Calculated properties

Valence-band holes in Ba3B2O6 (R-3c) was studied in HSE06 + SOC (remark: The holes are so heavy that they may hop rather than move in bands, which the calculation assumes), where its Seebeck coefficient S at T = 900 K and doping concentration 1e+18 cm⁻³ equals 922 μV/K, its Seebeck coefficient S at T = 900 K and doping concentration 1e+19 cm⁻³ equals 723 μV/K, its Seebeck coefficient S at T = 900 K and doping concentration 1e+20 cm⁻³ equals 525 μV/K and its Seebeck coefficient S at T = 900 K and doping concentration 1e+21 cm⁻³ equals 324 μV/K.

Within HSE06 + SOC, holes in Li2BaCd2Ge2 (R-3m) is found to have a Seebeck coefficient S at T = 900 K and doping concentration 1e+18 cm⁻³ of -18 μV/K, a Seebeck coefficient S at T = 900 K and doping concentration 1e+19 cm⁻³ of -18 μV/K, a Seebeck coefficient S at T = 900 K and doping concentration 1e+20 cm⁻³ of -17 μV/K and a Seebeck coefficient S at T = 900 K and doping concentration 1e+21 cm⁻³ of 0 μV/K.

Within HSE06 + SOC, valence-band holes in AlAgS2 (P3m1) is found to have a Seebeck coefficient S at T = 900 K and doping concentration 1e+18 cm⁻³ of 796 μV/K, a Seebeck coefficient S at T = 900 K and doping concentration 1e+19 cm⁻³ of 598 μV/K, a Seebeck coefficient S at T = 900 K and doping concentration 1e+20 cm⁻³ of 400 μV/K and a Seebeck coefficient S at T = 900 K and doping concentration 1e+21 cm⁻³ of 214 μV/K.

Holes in Na3BiO4 (P2/c) was studied in HSE06 + SOC, where its Seebeck coefficient S at T = 900 K and doping concentration 1e+18 cm⁻³ equals 828 μV/K, its Seebeck coefficient S at T = 900 K and doping concentration 1e+19 cm⁻³ equals 629 μV/K, its Seebeck coefficient S at T = 900 K and doping concentration 1e+20 cm⁻³ equals 432 μV/K and its Seebeck coefficient S at T = 900 K and doping concentration 1e+21 cm⁻³ equals 239 μV/K.

Within HSE06 + SOC, holes in pyrite-type PtSb2 (Pa-3) is found to have a Seebeck coefficient S at T = 900 K and doping concentration 1e+18 cm⁻³ of 82 μV/K, a Seebeck coefficient S at T = 900 K and doping concentration 1e+19 cm⁻³ of 98 μV/K, a Seebeck coefficient S at T = 900 K and doping concentration 1e+20 cm⁻³ of 188 μV/K and a Seebeck coefficient S at T = 900 K and doping concentration 1e+21 cm⁻³ of 107 μV/K.

Within HSE06 + SOC, holes in Zr3Pd4Bi2Sb2 (I-42m) is found to have a Seebeck coefficient S at T = 900 K and doping concentration 1e+18 cm⁻³ of 13 μV/K, a Seebeck coefficient S at T = 900 K and doping concentration 1e+19 cm⁻³ of 373 μV/K, a Seebeck coefficient S at T = 900 K and doping concentration 1e+20 cm⁻³ of 270 μV/K and a Seebeck coefficient S at T = 900 K and doping concentration 1e+21 cm⁻³ of 109 μV/K.

Within r2SCAN + SOC, valence-band holes in GeSe2O6 (P21/c) (remark: The holes are so heavy that they may hop rather than move in bands, which the calculation assumes) is found to have a Seebeck coefficient S at T = 900 K and doping concentration 1e+18 cm⁻³ of 870 μV/K, a Seebeck coefficient S at T = 900 K and doping concentration 1e+19 cm⁻³ of 672 μV/K, a Seebeck coefficient S at T = 900 K and doping concentration 1e+20 cm⁻³ of 473 μV/K and a Seebeck coefficient S at T = 900 K and doping concentration 1e+21 cm⁻³ of 276 μV/K.

Valence-band holes in alpha-ZnP2O6 was studied in r2SCAN + SOC, where its Seebeck coefficient S at T = 900 K and doping concentration 1e+18 cm⁻³ equals 882 μV/K, its Seebeck coefficient S at T = 900 K and doping concentration 1e+19 cm⁻³ equals 684 μV/K, its Seebeck coefficient S at T = 900 K and doping concentration 1e+20 cm⁻³ equals 485 μV/K and its Seebeck coefficient S at T = 900 K and doping concentration 1e+21 cm⁻³ equals 288 μV/K.